Simulation summary

With r²SCAN shifted to the HSE06 gap, we obtain for Cu1 O7 V2 Zn1 (space group C2, no. 5) an onset of direct absorption at 1 per μm of 3.62 eV, a calculated onset above band gap of 0.29 eV, an onset of direct absorption at 10 per μm of 4.59 eV, a direct absorption at 589 nm of 0.00 per μm and an efficiency of an ideal solar cell 0.5 μm thick by direct absorption of 0.7 %.
With r²SCAN+rVV10 shifted to the HSE06 gap, we obtain for C10H8F3LiN4O (space group P-1) an onset of direct absorption at 1 per μm of 4.54 eV, a calculated onset above band gap of 0.02 eV, an onset of direct absorption at 10 per μm of 4.57 eV, a direct absorption at 589 nm of 0.00 per μm and an efficiency of an ideal solar cell 0.5 μm thick by direct absorption of 0.0 %.
With r²SCAN+rVV10 shifted to the HSE06 gap, we obtain for Br1 Cl1 H1 Na3 (space group P2$_{1}$/m, no. 11) an onset of direct absorption at 1 per μm of 3.97 eV, a calculated onset above band gap of 0.08 eV, an onset of direct absorption at 10 per μm of 5.96 eV, a direct absorption at 589 nm of 0.00 per μm and an efficiency of an ideal solar cell 0.5 μm thick by direct absorption of 0.0 %.
Calculations on lithium tetrachlorogallate (LiGaCl$_{4}$) (space group I$\bar{4}$, no. 82) with r²SCAN+rVV10 shifted to the HSE06 gap yield an onset of direct absorption at 1 per μm of 6.19 eV, a calculated onset above band gap of 0.01 eV, an onset of direct absorption at 10 per μm of 6.53 eV, a direct absorption at 589 nm of 0.00 per μm and an efficiency of an ideal solar cell 0.5 μm thick by direct absorption of 0.0 %.
Calculations on C6 Ca3 Fe1 Mg2 O18 (space group P$\bar{1}$, no. 2) with r²SCAN+U shifted to the HSE06 gap yield an onset of direct absorption at 1 per μm of 5.38 eV, a calculated onset above band gap of 1.26 eV, an onset of direct absorption at 10 per μm of 6.86 eV, a direct absorption at 589 nm of 0.00 per μm and an efficiency of an ideal solar cell 0.5 μm thick by direct absorption of 0.0 %.
Calculations on delafossite silver chromite with r²SCAN+U shifted to the HSE06 gap yield an onset of direct absorption at 1 per μm of 3.76 eV, a calculated onset above band gap of 0.62 eV, an onset of direct absorption at 10 per μm of 3.85 eV, a direct absorption at 589 nm of 0.00 per μm and an efficiency of an ideal solar cell 0.5 μm thick by direct absorption of 0.3 %.
With r²SCAN shifted to the HSE06 gap, we obtain for Ba2 O11 P2 Te1 Zn2 (space group P2$_{1}$/c, no. 14) an onset of direct absorption at 1 per μm of 5.69 eV, a calculated onset above band gap of 0.06 eV, an onset of direct absorption at 10 per μm of 5.78 eV, a direct absorption at 589 nm of 0.00 per μm and an efficiency of an ideal solar cell 0.5 μm thick by direct absorption of 0.0 %.
Calculations on SrZnF4 (space group P21/c) with r²SCAN shifted to the HSE06 gap yield an onset of direct absorption at 1 per μm of 8.15 eV, a calculated onset above band gap of 1.19 eV, an onset of direct absorption at 10 per μm of 8.64 eV, a direct absorption at 589 nm of 0.00 per μm and an efficiency of an ideal solar cell 0.5 μm thick by direct absorption of 0.0 %.
Calculations on C$_{20}$H$_{14}$BrClN$_{2}$O$_{2}$ (space group P$\bar{1}$, no. 2) with r²SCAN+rVV10 shifted to the HSE06 gap yield an onset of direct absorption at 1 per μm of 3.39 eV, a calculated onset above band gap of 0.04 eV, an onset of direct absorption at 10 per μm of 3.39 eV, a direct absorption at 589 nm of 0.00 per μm and an efficiency of an ideal solar cell 0.5 μm thick by direct absorption of 1.0 %.
With r²SCAN shifted to the HSE06 gap, we obtain for B1 Mg2 O5 Sc1 (space group Pbam, no. 55) an onset of direct absorption at 1 per μm of 6.65 eV, a calculated onset above band gap of 0.05 eV, an onset of direct absorption at 10 per μm of 6.96 eV, a direct absorption at 589 nm of 0.00 per μm and an efficiency of an ideal solar cell 0.5 μm thick by direct absorption of 0.0 %.
With r²SCAN+rVV10 shifted to the HSE06 gap, we obtain for C$_{19}$H$_{14}$NOPS (space group P$\bar{1}$, no. 2) an onset of direct absorption at 1 per μm of 4.08 eV, a calculated onset above band gap of 0.02 eV, an onset of direct absorption at 10 per μm of 4.10 eV, a direct absorption at 589 nm of 0.00 per μm and an efficiency of an ideal solar cell 0.5 μm thick by direct absorption of 0.0 %.
With r²SCAN+rVV10 shifted to the HSE06 gap, we obtain for C$_{17}$H$_{16}$O (space group P2$_{1}$, no. 4) an onset of direct absorption at 1 per μm of 4.17 eV, a calculated onset above band gap of 0.04 eV, an onset of direct absorption at 10 per μm of 4.22 eV, a direct absorption at 589 nm of 0.00 per μm and an efficiency of an ideal solar cell 0.5 μm thick by direct absorption of 0.0 %.
Calculations on B2 O16 S4 Zn1 (space group P2$_{1}$/c, no. 14) with r²SCAN shifted to the HSE06 gap yield an onset of direct absorption at 1 per μm of 7.96 eV, a calculated onset above band gap of 0.44 eV, an onset of direct absorption at 10 per μm of 9.45 eV, a direct absorption at 589 nm of 0.00 per μm and an efficiency of an ideal solar cell 0.5 μm thick by direct absorption of 0.0 %.
Calculations on Bi1 Na3 Se6 Y2 (space group C2/m, no. 12) with r²SCAN shifted to the HSE06 gap+SOC yield an onset of direct absorption at 1 per μm of 2.76 eV, a calculated onset above band gap of 0.08 eV, an onset of direct absorption at 10 per μm of 2.77 eV, a direct absorption at 589 nm of 0.00 per μm and an efficiency of an ideal solar cell 0.5 μm thick by direct absorption of 7.5 %.
With r²SCAN shifted to the HSE06 gap, we obtain for Li1 Np1 O5 Sr1 (space group C2/c, no. 15) an onset of direct absorption at 1 per μm of 3.47 eV, a calculated onset above band gap of 0.41 eV, an onset of direct absorption at 10 per μm of 4.11 eV, a direct absorption at 589 nm of 0.00 per μm and an efficiency of an ideal solar cell 0.5 μm thick by direct absorption of 1.5 %.
Calculations on SrCrCmZrO6 (space group R3m) with r²SCAN+U shifted to the HSE06 gap yield an onset of direct absorption at 1 per μm of 4.87 eV, a calculated onset above band gap of 0.38 eV, an onset of direct absorption at 10 per μm of 6.01 eV, a direct absorption at 589 nm of 0.00 per μm and an efficiency of an ideal solar cell 0.5 μm thick by direct absorption of 0.0 %.